First-principles data

YInN2 in I41/amd by PET-OMAD-S (machine-learned potential) → polycrystalline shear modulus in the Voigt-Reuss-Hill approximation 93.83 GPa, Young's modulus E in the Hill approximation 236.6 GPa, C11 267.1 GPa, C12 82.69 GPa, C13 120.8 GPa, C33 317.3 GPa
CsNa2Sb in R-3m by PET-MAD-S 1.6 (machine-learned potential) → polycrystalline shear modulus in the Voigt-Reuss-Hill approximation 10.49 GPa, Young's modulus E in the Hill approximation 24.49 GPa, C11 41.85 GPa, C12 7.61 GPa, C13 3.25 GPa, C33 14.25 GPa
Al1 Cu6 Ga2 Mg3 in C2/m by PET-OMAD-S (machine-learned potential) → polycrystalline shear modulus in the Voigt-Reuss-Hill approximation 32.92 GPa, Young's modulus E in the Hill approximation 88.14 GPa, highest zone-center phonon frequency of the computed cell 332.2 cm^-1, ΔH_mix relative to MgCu2Ga (P4/mmm) and MgCu2Al (P4/mmm) 4.583 meV atom⁻¹, polycrystalline Poisson's ratio ν (Hill average) 0.339, longitudinal sound velocity vl (polycrystalline) 4.660 km s⁻¹
Cu4 S3 Te1 Ti1 in Cm by DFT (PBEsol) → polycrystalline shear modulus in the Voigt-Reuss-Hill approximation 37.71 GPa, Young's modulus E in the Hill approximation 98.09 GPa, highest zone-center phonon frequency of the computed cell 454.6 cm^-1, ΔH_mix relative to Cu4TiS4 (I-42m) and Cu4TiTe4 (I-42m) 17.22 meV atom⁻¹, polycrystalline Poisson's ratio ν (Hill average) 0.300, longitudinal sound velocity vl (polycrystalline) 4.962 km s⁻¹
Hg2 Mg1 Te6 Zn3 in P3m1 by PET-OMAD-S+D3(BJ) (machine-learned potential) → polycrystalline shear modulus in the Voigt-Reuss-Hill approximation 13.90 GPa, Young's modulus E in the Hill approximation 38.00 GPa, C11 66.19 GPa, C12 41.23 GPa, C13 31.33 GPa, C33 87.48 GPa
Hg1 In1 P1 Se1 in R3m by DFT (PBEsol) → polycrystalline shear modulus in the Voigt-Reuss-Hill approximation 20.85 GPa, Young's modulus E in the Hill approximation 55.80 GPa, C11 87.81 GPa, C12 40.16 GPa, C13 39.29 GPa, C33 106.4 GPa
Lu1 S1 Sb1 in I4/mmm by MACE-MPA-0 (machine-learned potential) → polycrystalline shear modulus in the Voigt-Reuss-Hill approximation 32.43 GPa, Young's modulus E in the Hill approximation 83.05 GPa, C11 112.9 GPa, C12 58.36 GPa, C13 27.60 GPa, C33 116.7 GPa
I4 K1 Pb1 Tl1 in Cm by PET-OMat-S (machine-learned potential) → polycrystalline shear modulus in the Voigt-Reuss-Hill approximation 5.61 GPa, Young's modulus E in the Hill approximation 14.11 GPa, highest zone-center phonon frequency of the computed cell 101.1 cm^-1, ΔH_mix relative to Tl2PbI4 (C2/m) and K2PbI4 (C2/m) -0.431 meV atom⁻¹, polycrystalline Poisson's ratio ν (Hill average) 0.258, longitudinal sound velocity vl (polycrystalline) 1.865 km s⁻¹
ordered GaAs0.8Sb0.2 in R3m by GFN1-xTB (tight binding) → polycrystalline shear modulus in the Voigt-Reuss-Hill approximation 25.09 GPa, Young's modulus E in the Hill approximation 65.45 GPa, C11 91.34 GPa, C12 41.40 GPa, C13 32.25 GPa, C33 107.1 GPa
Ru1 Ti2 in I4/mmm by PET-OMAD-S (machine-learned potential) → polycrystalline shear modulus in the Voigt-Reuss-Hill approximation 81.18 GPa, Young's modulus E in the Hill approximation 207.8 GPa, C11 315.9 GPa, C12 79.66 GPa, C13 93.56 GPa, C33 253.3 GPa
Al4 Cd1 O8 Zn1 in C2/m by MACE-MPA-0 (machine-learned potential) → polycrystalline shear modulus in the Voigt-Reuss-Hill approximation 84.64 GPa, Young's modulus E in the Hill approximation 220.5 GPa, highest zone-center phonon frequency of the computed cell 704.3 cm^-1, polycrystalline Poisson's ratio ν (Hill average) 0.302, longitudinal sound velocity vl (polycrystalline) 7.954 km s⁻¹, polycrystalline shear wave velocity 4.233 km s⁻¹
K2 S1 Sn1 Te2 in P3m1 by PET-MAD-S 1.6 (machine-learned potential) → polycrystalline shear modulus in the Voigt-Reuss-Hill approximation 7.42 GPa, Young's modulus E in the Hill approximation 20.37 GPa, C11 32.87 GPa, C12 23.68 GPa, C13 19.09 GPa, C33 52.68 GPa
Ba2 Pb1 S3 Sr1 Te1 in Pm by DFT (PBEsol) → polycrystalline shear modulus in the Voigt-Reuss-Hill approximation 22.64 GPa, Young's modulus E in the Hill approximation 57.52 GPa, highest zone-center phonon frequency of the computed cell 214.5 cm^-1, ΔH_mix relative to Ba2SrPbTe4 (P2/m) and Ba2SrPbS4 (P2/m) 25.85 meV atom⁻¹, polycrystalline Poisson's ratio ν (Hill average) 0.271, longitudinal sound velocity vl (polycrystalline) 3.696 km s⁻¹
Na2InYI6 in R3 by DFT (PBEsol) → polycrystalline shear modulus in the Voigt-Reuss-Hill approximation 4.59 GPa, Young's modulus E in the Hill approximation 12.44 GPa, C11 19.11 GPa, C12 10.96 GPa, C13 11.84 GPa
Al1 Mg1 Pt1 Rh1 in F-43m by PET-OMat-S (machine-learned potential) → polycrystalline shear modulus in the Voigt-Reuss-Hill approximation 52.57 GPa, Young's modulus E in the Hill approximation 141.7 GPa, C11 186.7 GPa, C12 138.5 GPa, C44 88.00 GPa, polycrystalline Poisson's ratio ν (Hill average) 0.347
K3NbO4 in I4/mmm by DFT (r2SCAN) → polycrystalline shear modulus in the Voigt-Reuss-Hill approximation 38.17 GPa, Young's modulus E in the Hill approximation 97.28 GPa, C11 165.0 GPa, C12 56.06 GPa, C13 42.18 GPa
Mg1 Sc1 Zn4 in Pmmm by PET-OMat-S (machine-learned potential) → polycrystalline shear modulus in the Voigt-Reuss-Hill approximation 38.62 GPa, Young's modulus E in the Hill approximation 96.74 GPa, polycrystalline Poisson's ratio ν (Hill average) 0.253, longitudinal sound velocity vl (polycrystalline) 4.708 km s⁻¹, polycrystalline shear wave velocity 2.709 km s⁻¹, elastic-constant Debye temperature TD 345.7 K
Ag1 Al2 Sr1 Zn1 in Imm2 by PET-MAD-S 1.6 (machine-learned potential) → polycrystalline shear modulus in the Voigt-Reuss-Hill approximation 28.49 GPa, Young's modulus E in the Hill approximation 72.89 GPa, polycrystalline Poisson's ratio ν (Hill average) 0.279, longitudinal sound velocity vl (polycrystalline) 4.359 km s⁻¹, polycrystalline shear wave velocity 2.413 km s⁻¹, elastic-constant Debye temperature TD 288.4 K
Ca1 Ge1 Rh3 Si1 in P-6m2 by hybrid DFT (HSE06) → polycrystalline shear modulus in the Voigt-Reuss-Hill approximation 86.78 GPa, Young's modulus E in the Hill approximation 220.4 GPa, C11 247.7 GPa, C12 75.87 GPa, C13 123.8 GPa, C33 326.1 GPa
Ca2 Pb1 Sb2 in Immm by MACE-MPA-0 (machine-learned potential) → polycrystalline shear modulus in the Voigt-Reuss-Hill approximation 16.41 GPa, Young's modulus E in the Hill approximation 42.73 GPa, polycrystalline Poisson's ratio ν (Hill average) 0.302, longitudinal sound velocity vl (polycrystalline) 3.172 km s⁻¹, polycrystalline shear wave velocity 1.689 km s⁻¹, elastic-constant Debye temperature TD 179.5 K
KAlC2O6 in R-3 by PET-OMat-S (machine-learned potential) → polycrystalline shear modulus in the Voigt-Reuss-Hill approximation 37.49 GPa, Young's modulus E in the Hill approximation 93.36 GPa, C11 184.1 GPa, C12 34.44 GPa, C13 32.88 GPa, C33 58.94 GPa
Ag2 Ca1 Cl6 Ge1 in R3 by MACE-MPA-0 (machine-learned potential) → polycrystalline shear modulus in the Voigt-Reuss-Hill approximation 7.84 GPa, Young's modulus E in the Hill approximation 21.90 GPa, C11 45.85 GPa, C12 29.21 GPa, C13 29.92 GPa, C33 47.80 GPa
Au2 Sc1 Ti1 in P4/mmm by PET-OMat-S (machine-learned potential) → polycrystalline shear modulus in the Voigt-Reuss-Hill approximation 26.99 GPa, Young's modulus E in the Hill approximation 75.21 GPa, C11 130.8 GPa, C12 109.7 GPa, C13 110.2 GPa, C33 139.2 GPa
Al3 Hf2 Mo1 in R-3m by PET-OMat-S (machine-learned potential) → polycrystalline shear modulus in the Voigt-Reuss-Hill approximation 73.47 GPa, Young's modulus E in the Hill approximation 185.4 GPa, C11 215.3 GPa, C12 91.62 GPa, C13 78.37 GPa, C33 239.1 GPa